Computed values

We ran r²SCAN on rhombohedral zinc scandium gallium oxide ZnScGaO4 in R3m and found that its bulk modulus B_0 is 185 GPa.
When tetragonal intermetallic SrZnGa3 in I-4m2 is calculated with r²SCAN, the distance between nearest gallium atoms is 2.54 Å, the minimum zinc–gallium bond distance d_min is 2.61 Å and the minimum strontium–gallium bond distance d_min is 3.31 Å.
When VS2 in Fmm2 is calculated with r²SCAN+rVV10, the electron occupation of the 3d subshell per vanadium atom is 3.8, the V 3d-band center vs. VBM (occupied states) is -2.71 eV, the electron occupation of the 3p subshell per sulfur atom is 4.4 and the S 3p-band center vs. VBM (occupied states) is -3.31 eV.
When monoclinic strontium tin sulfide SrSn3S4 in Pm is calculated with r²SCAN+rVV10, the n-type DOS effective mass is 0.53 m₀, the effective conduction band density of states (300 K) is 9.8e+18 per cm³, the energy separation between the two lowest conduction bands is 0.27 eV, the valence-band hole effective mass is 0.33 m₀, the density of states effective mass of holes is 0.69 m₀ and the N_V (300 K) is 1.4e+19 per cm³.
We ran r²SCAN+U shifted to the HSE06 gap on tetragonal LiFe(HPO3)2 in I-42d and found that its refractive index n (λ → ∞) is 1.68, its high-frequency dielectric constant is 2.81, its index of refraction at 589 nm is 1.71, its birefringence in the long-wavelength limit is 0.008, its double refraction for 589 nm light is 0.007 and its ν_d is 27.
When rhombohedral rubidium chromium molybdenum nitride Rb2CrMoN4 in R3 is calculated with HSE, the calculated E_g^dir is 1.54 eV.
We ran HSE on triclinic Cs4TcSiS6 in P1 and found that its calculated E_g^dir is 1.99 eV.
When monoclinic intermetallic Co3Ni2Ir3 in C2/m is calculated with r²SCAN, the net spin moment is 1.16 Bohr magnetons per atom.